DFT results

With DFT-PBEsol, we obtain for a SrTiO3-based perovskite alloy with 1 Ba on the Sr sublattice and 1 Zr on the Ti sublattice per 8 formula units (one quasi-random cell, stress-free, space group R3, pseudocubic axes a ≤ b ≤ c, single domain at 0 K and fixed strain) (remark: the same calculation in r2SCAN+rVV10 missed its lab check; the cell is polar, so this may be a frozen ferroelectric's response; omits the quantum motion that keeps real SrTiO3 non-polar) a minimum principal static relative permittivity of 60.5, a middle eigenvalue of the static dielectric tensor of 95.1 and a static dielectric constant κ along the highest-permittivity principal axis of 95.1.